Simulation summary

crystal & symmetry & case & observed & method & remark & result \\
\hline
Cs₂InBiBr₆ & #225 & - & - & WC & - & calculated smallest direct gap 0.839 eV \\
HfTa₃C₂ & #12 & - & - & PET-MAD-S 1.6 (machine-learned potential) & - & lowest optical phonon at the zone centre (negative if imaginary) 109.6 cm⁻¹ \\
GeO₂ & #225 & - & - & LDA & - & density of states within about 0.2 eV of the Fermi level 0.106 states/eV per atom \\
2H-WSe₂ & #194 & +1.12% shear, axes [11̄00] and [112̄0] & unstrained WSe2 (P63/mmc): refractive index 4.5 (at 589 nm, only one index listed) & rev-vdW-DF2 & - & onset of strong absorption (10 per μm) 1.812 eV; reflectance at 589 nm 44.19 %; refractive index at 589 nm 4.774; extinction coefficient at 589 nm 0.936; refractive index at 193 nm 1.649; extinction coefficient at 193 nm 2.378 \\
Mg₄CuGa & #97 & +1.6% equibiaxial strain in (110) & - & GGA-PBEsol & - & density of states within about 0.2 eV of the Fermi level 0.362 states/eV per atom; mean in-plane stress, positive in tension 1.625 GPa \\
Pd₈Cu & #139 & - & - & WC & - & volume 14.3 Å³ per atom \\
Ge₃As₂Sb & #12 & - & - & HSE06+D3 & - & lattice constant a 16.31 Å; lattice constant b 3.887 Å; lattice constant c 9.850 Å; density 5.340 g/cm³; mean distance to the nearest neighbour 2.480 Å; β of the conventional cell 102.9 ° \\
Pb₂FeSbO₆ & #225 & - & - & GGA-PBEsol & not the ground state; doubtful & hole mass (harmonic mean over directions) 0.680 m_e \\